Simulation summary

ordered Sn0.5Ge0.25Si0.25 (No. 8), neutral antisite Ge on the Si sublattice (Ge_Si) (site 1 of 3), 24-atom cell, from the pure elements | MACE-MPA-0 (machine-learned potential) | defect formation energy: -0.21 eV
Ca2CuZn4Ge3 (No. 115), neutral Ge vacancy (V_Ge) (4-fold site), 30-atom cell, from the pure elements | MACE-MPA-0 (machine-learned potential) | defect formation energy: 0.70 eV
Ca2RuRh3Si4 (No. 115), neutral Rh self-interstitial (Rh_i), 30-atom cell, from the pure elements | OFR2 (remark: doubtful: it includes the strain energy of another functional's geometry) | defect formation energy: 1.20 eV
KAg2VO4 (No. 121), neutral antisite vanadium on the Ag sublattice, 32-atom cell, from the pure elements | r2SCAN+rVV10 | defect formation energy: -1.51 eV
Zr3S (P1), neutral Ar interstitial, 32-atom cell, S-rich | r2SCAN+D3(BJ)-ATM | defect formation energy: 6.72 eV
AsSeCl (No. 12), neutral antisite Cl on the Se sublattice (Cl_Se), 36-atom cell, from the pure elements | DFT-LDA (remark: doubtful: it includes the strain energy of another functional's geometry) | defect formation energy: -0.12 eV
HfPdGe (No. 186), neutral antisite Ge on the Pd sublattice (Ge_Pd), 36-atom cell, from the pure elements | r²SCAN | defect formation energy: 2.63 eV
V3WAl2C2 (No. 156), neutral W vacancy (Vac_W), 32-atom cell, from the pure elements | MACE-MPA-0 (machine-learned potential) | defect formation energy: 2.83 eV
ordered GaP0.5As0.25Sb0.25 (No. 115), neutral antisite As on the P sublattice (As_P), 32-atom cell, from the pure elements | r2SCAN+D3(BJ)-ATM+SOC (remark: doubtful: it includes the strain energy of another functional's geometry) | defect formation energy: 0.04 eV
Ta5WAl2C4 (No. 164), neutral antisite Ta on the Al sublattice (Ta_Al), 48-atom cell, from the pure elements | PET-OMAD-S (machine-learned potential) | defect formation energy: 0.90 eV
Nb6WZn (No. 139), neutral Nb vacancy (V_Nb) (8-fold site), 32-atom cell, from the pure elements | GGA-PBEsol | defect formation energy: 2.77 eV
Y4Ag3Ga (R-3m), neutral Y vacancy (next to 7 Ag and 1 Ga), 32-atom cell, from the pure elements | r2SCAN+D3(BJ) | defect formation energy: 2.32 eV
Sc4TeSe3 (Pmmm), neutral Se vacancy (site 1 of 2), 32-atom cell, from the pure elements | SevenNet-l3i5 (machine-learned potential) | defect formation energy: 3.80 eV
Au5Ag3In6Sn2 (No. 25), neutral antisite In on the Ag sublattice (In_Ag) (site 3 of 3), 32-atom cell, from the pure elements | r²SCAN (remark: doubtful) | defect formation energy: 0.19 eV
La8Ir3Te4Se (No. 166), neutral antisite La on the Ir sublattice (La_Ir), 32-atom cell, from the pure elements | GGA-PBEsol | defect formation energy: 3.28 eV
ScZrP2 (R-3m), neutral Zr vacancy, 52-atom cell, from the pure elements | mBEEF (remark: doubtful: it includes the strain energy of another functional's geometry) | defect formation energy: 3.74 eV
Na2CdSnCl6 (No. 146), neutral Na vacancy (V_Na) (site 2 of 2), 40-atom cell, from the pure elements | r2SCAN+rVV10 | defect formation energy: 4.02 eV
ordered Y3In0.75Al0.25 (No. 123), neutral Y vacancy (V_Y) (site 1 of 5), 32-atom cell, from the pure elements | r2SCAN+D3(BJ) | defect formation energy: 1.29 eV
Sr2AuZn3 (No. 69), neutral Au vacancy (V_Au), 36-atom cell, from the pure elements | PET-OMat-S (machine-learned potential) | defect formation energy: 1.80 eV
Y2ZnAl3 (No. 69), neutral Y vacancy (V_Y) (next to 8 Al, 2 Y and 4 Zn), 36-atom cell, from the pure elements | GGA-PBEsol (remark: doubtful) | defect formation energy: 3.21 eV
CaPtP (No. 26), neutral B in an interstitial position (B_i), 24-atom cell, from the pure elements | HSE (remark: doubtful: it includes the strain energy of another functional's geometry) | defect formation energy: 2.61 eV
Y2SnN (R-3m), neutral N vacancy, 28-atom cell, from the pure elements | r²SCAN | defect formation energy: 4.79 eV
In2Ga2S3Se (R3m), neutral S-on-In antisite (site 2 of 2), 32-atom cell, from the pure elements | DFT-LDA (remark: doubtful: it includes the strain energy of another functional's geometry) | defect formation energy: 2.59 eV
Au4InP10 (No. 160), neutral N in an interstitial position (N_i), 30-atom cell, from the pure elements | r2SCAN-L (remark: doubtful: it includes the strain energy of another functional's geometry) | defect formation energy: 1.47 eV